According to the RPA on formation and cohesion (on r2SCAN's orbitals), LiAu3In in Cm has a cohesive energy by the RPA of 3.09 eV per atom.

At the the RPA on formation and cohesion (on r2SCAN's orbitals) level, Sc3OsC4 in Immm, no. 71 shows a cohesive energy by the RPA of 6.64 eV per atom and a formation energy by the RPA of -0.531 eV per atom.

At the the RPA on formation and cohesion (on r2SCAN's orbitals) level, Sc3NiC4 in Immm, no. 71 shows a cohesive energy by the RPA of 6.08 eV per atom and a formation energy by the RPA of -0.519 eV per atom.

According to the RPA on formation and cohesion (on r2SCAN's orbitals), TiRhAs in Pnma has a cohesive energy by the RPA of 5.28 eV per atom.

According to the RPA on formation and cohesion (on r2SCAN's orbitals), strontium hypophosphite (Sr(H2PO2)2) in C2/c, no. 15 has a cohesive energy by the RPA of 4.11 eV per atom and a formation energy by the RPA of -1.62 eV per atom.

According to the RPA on formation and cohesion (on r2SCAN's orbitals), Ti2Rh6B in Fm-3m, no. 225 has a cohesive energy by the RPA of 6.09 eV per atom.

According to the RPA on formation and cohesion (on r2SCAN's orbitals), Y3Ir7B2 in R-3m, no. 166 has a cohesive energy by the RPA of 6.98 eV per atom and a formation energy by the RPA of -0.755 eV per atom.

According to the RPA on formation and cohesion (on r2SCAN's orbitals), Ba3Sr4O7 in Immm, no. 71 has a cohesive energy by the RPA of 4.95 eV per atom and a formation energy by the RPA of -2.90 eV per atom.